DFT results

HfN in No. 225, vacancy-mediated migration of tin, substituting for N, as a complex with a vacant N site by PBEsol on r2SCAN geometries (remark: not checked against measurements) => Eb(solute–vacancy), with Eb > 0 for attraction 0.30 eV
Ru(0001) with 0.25 ML of O in hcp hollows, (2×2), band of the C-H stretch of CH bonded to two C and two Ru (one mode per cell) at the reacting site after the step RuCp2 → C10H9Ru* + H* (RuCp2 dissociates at a C-H bond of a ring), slab model with a cell area of 1.0 nm² by DFT-PBEsol (remark: such values missed their lab check in r2SCAN+rVV10; the product may have lower forms) => harmonic normal-mode frequency 2946 cm⁻¹
aqueous Si-C bond cleavage of SiF₃-CH=CH₂ by HF₂⁻ (cluster model of an as-deposited or plasma-treated low-k film), extra explicit waters: 3, etchant: 1 M, mechanism: associative by ωB97M-V/C-PCM//B3LYP-D4 (remark: this method missed its lab check) => overall free-energy barrier ΔG‡ (25 °C, largest climb from the reactants or any earlier minimum) 85.7 kJ mol⁻¹, per-bond log10 TST rate (rate in s⁻¹) for 1 M etchant at T = 25 °C -2.2
CHCO(ads) → CHC(ads) + O(ads) on the Rh(100) surface by r2SCAN+rVV10//rev-vdW-DF2 (remark: not checked against measurements) => ΔE of reaction with adsorbates at infinite separation -0.32 eV
bare Ta(110), ordered monolayer of the alkyne C20H38 (R-C≡CH → RCC* + ½ H2, R = octadecyl), 4.35 molecules per nm², 1 per cell by BEEF-vdW on rev-vdW-DF2 geometries (remark: not checked against measurements) => ΔE_rxn per molecule (vs uncoated surface + gas, negative if favourable) -4.86 eV, bare-surface work function Φ0 5.01 eV
A-La₂O₃, pair made of substitutional yttrium on the lanthanum site and substitutional silicon on the lanthanum site, charge +1, C1 but nearly Cs symmetry, local vibrational mode: the 3rd highest of 4, mainly a stretch of O-Si by DFT-r2SCAN => fractional contribution to the kinetic energy of the mode from one oxygen atom located 1.67 Å from the defect silicon 0.64, fraction of the mode's kinetic energy localized on the defect's Si atom 0.18, kinetic energy distribution (KED) fraction for the more strongly contributing of 2 O atoms located 1.66 Å from the defect Si 0.07, fractional contribution to the kinetic energy of the mode from one oxygen atom located 1.64 Å from the defect silicon 0.07, mode kinetic energy fraction on O at 1.66 Å from the defect Si atom (lower value of 2 such neighbors) 0.04
cubic BAs, pair made of an interstitial hydrogen atom and an arsenic antisite on the boron site, charge -1, C3v symmetry, local vibrational mode: the highest of 2, mainly a stretch of As-H by DFT-r2SCAN => mode frequency (harmonic) 1855 cm⁻¹, vibrational wavenumber in the harmonic approximation using a cell with 64 sites and a single k point 1824 cm⁻¹, harmonic wavenumber with deuterium substituted for the hydrogen atom of the defect 1317 cm⁻¹
RhSi in Pnma, Ag migration by the vacancy mechanism, on Rh's site, paired with a vacancy of Rh, axes b < a < c by RPBE on r2SCAN geometries (remark: the same calculation in r2SCAN missed its lab check; an upper bound) => activation energy for diffusion with a frozen-in vacancy concentration 2.49 eV
reaction cyclo[CH(Si)CHCHCHCH]* → (Cp)* + Si* on Si/Ti-terminated Ti5Si3(0001) by harmonic transition-state theory on optB88-vdW//rev-vdW-DF2 (remark: the same calculation in rev-vdW-DF2 missed its lab check on barriers; the program warned about an electronic state) => log₁₀ of the forward rate constant kf (s⁻¹) at 200 °C 12.6, log₁₀ of the forward rate constant kf (s⁻¹) at 300 °C 12.7, log₁₀ of the forward rate constant kf (s⁻¹) at 400 °C 12.8, log10 kb (s⁻¹ per site, unit coverages) at 300 °C 2.5
CCH₂CHCCCHCHC* dissociation into CH₂CHCCCHCHC* and C* on Ir(100) by optB88-vdW//rev-vdW-DF2 (remark: not checked against measurements) => ΔE of reaction with adsorbates at infinite separation -0.24 eV
gas-phase dissociative electron attachment e⁻ + V(NtBu)Cl3 → VCl3 + NtBu⁻ by B2GP-PLYP-D3(BJ)//ωB97X-D3(BJ) (remark: not checked against measurements; the double hybrid and the other functionals disagree) => 0 K thermochemical limit for the reaction 4.99 eV
zincblende CdS, interstitial platinum atom by DD-RSH-CAM (remark: a lower state may be missing; this method missed its lab check on levels) => 300 K emission peak width (FWHM) for capture of a CBM electron by the +1 charge state 0.38 eV
SiH3(NiPr2) adsorbed on W(110), with half a layer of O in threefold hollows (2×1), coverage 0.88 per nm², intact by r2SCAN+rVV10 (remark: not checked against measurements; at best metastable, as a reacted form is lower in r2SCAN+rVV10) => adsorption energy, defined as E(adsorbate/surface) − E(surface) − E(free adsorbate) -1.15 eV
HfO₂ (amorphous, 6.7 surface OH per nm²), surface Hf atom (bonded to 6 O, and to O of the adsorbate; 1.5 Å below the adsorbate-free surface's top heavy atom) beside intact adsorbed HCHO, θ = 0.84 nm⁻² by r2SCAN+rVV10 (remark: one small patch, and a learned potential made the glass; at best metastable, as a reacted form is lower; a bond of the surface opens) => shortest Hf–O bond 2.03 Å, largest bond length d(Hf–O) 2.44 Å, distance from surface Hf to the bonded O atom of the adsorbate 2.09 Å
aqueous acid attack by H₃O⁺ on cluster-modeled SiGe (GeH(SiH₃)₂-OH) with hydrolytic Ge-O bond rupture, extra explicit waters: 3, etchant: 1 M, mechanism: associative by ωB97M-V/SMD//B3LYP-D4 (remark: this method missed its lab check) => overall free-energy barrier ΔG‡ (25 °C, largest climb from the reactants or any earlier minimum) 23.1 kJ mol⁻¹, per-bond log10 TST rate (rate in s⁻¹) for 1 M etchant at T = 25 °C 8.8, log_10 of the per-bond second-order Eyring rate constant (M⁻¹ s⁻¹) at 25 °C in the dilute limit 8.8
amorphous In-Ga mixed oxide with a molar In-to-Ga ratio of 1:5, O atom (bonded to 3 Ga; 2.72 Å from the defect) at interstitial H (charge -1; as H on metal; nearest metals Ga at 1.5 Å, Ga at 2.2 Å, Ga at 2.6 Å, Ga at 3.2 Å and Ga at 3.3 Å) by HSE06 on r2SCAN geometries (remark: such values missed their lab check; a learned potential made the glass; usually not the lowest form at this charge) => NQCC C_Q for ¹⁷O 5.00 MHz
one Zr atom on free-standing monolayer 1H-MoTe2 with O in place of one Te of the upper face, where it lands from above, in a periodic sheet of 63 atoms by r2SCAN+rVV10 (remark: the spin state depends on the k-mesh) => E_HOMO − E_vac (atom side) -4.28 eV, LUMO energy referenced to vacuum at the atom-bearing face -3.88 eV
MoC in No. 187, vacancy-mediated migration of titanium, substituting for Mo, as a complex with a vacant Mo site by RPBE on r2SCAN geometries (remark: the same calculation in r2SCAN missed its lab check) => activation energy for diffusion with a frozen-in vacancy concentration 2.65 eV
Cu in No. 225, atomic phosphorus adsorbed on the (111) surface, surface: vicinal (557) (no reconstruction), step: type A (close-packed, square microfacet), terrace width: 12.4 Å, coverage: 1 P per 7.6 Å of step, site: terrace-center hcp, coordination: 3 terrace Cu by DFT-PBEsol => z − z(unrelaxed terrace) 1.58 Å, d_min(P-Cu) 2.20 Å
CdTe in No. 216, aluminum on the cadmium sublattice at the Te-core 30° Shockley partial dislocation, Burgers vector 1/6⟨112⟩, line direction ⟨110⟩, glide plane (111), lowest-energy core found, one defect per 18.5 Å of line by DFT-r2SCAN => distance between aluminum and its closest atom in the bulk, charge +1 2.66 Å, net charge on the aluminum atom from Löwdin population analysis, for the bulk defect with total charge +1 0.26 e
amorphous In-Ga-Zn oxide (In:Ga:Zn = 2:1:3), Zn atom (bonded to 4 O and 1 H; to 4 O without the defect; 1.83 Å from the defect) at an O vacancy holding two H (charge 0; as two H on metals; the missing O was bonded to 3 In and 1 Zn; nearest metals In at 2.0 Å, Zn at 2.3 Å, In at 2.5 Å, In at 2.5 Å and Zn at 2.6 Å) by HSE06 on r2SCAN geometries (remark: such values missed their lab check; a learned potential made the glass) => ⁶⁷Zn quadrupole coupling constant (C_Q) 17.7 MHz
AlN, pair made of a nitrogen vacancy and substitutional beryllium on the aluminum site, lowest-energy structure taken separately for each charge by DFT-r2SCAN (remark: not checked against measurements) => ε(+2/+1) − Ev 0.94 eV, shift per unit pressure of the (+2/+1) defect level measured from the valence band edge, ET − EV -28 meV/GPa, pressure coefficient of the (+2/+1) transition level relative to the conduction band, as depth below the CBM 70 meV/GPa
4H-SiC, pair made of substitutional scandium on the silicon site and substitutional magnesium on the silicon site, lowest-energy structure taken separately for each charge by DFT-HSE06 (remark: the spin is unsure; its two charges lie on unlike sites or axes; not checked against measurements) => ε(+1/0) − Ev 0.16 eV, shift per unit pressure of the (+1/0) defect level measured from the valence band edge, ET − EV 1 meV/GPa, pressure coefficient of the (+1/0) transition level relative to the conduction band, as depth below the CBM 2 meV/GPa
α-Al₂O₃(0001) (hydroxylated, bridging OH: 15.3 nm⁻²), band of the rock of SiH2 bonded to Cl and O (mixed with the antisymmetric Al-O stretch of O bonded to two Al and Si; one mode per cell) at the reacting site after the step O-H* + SiH2Cl2 → O-SiH2Cl* + HCl, slab model with a cell area of 1.4 nm² by DFT-PBEsol (remark: not checked against measurements; the product may have lower forms) => IIR per cell (E ⊥ surface) 3.6 km/mol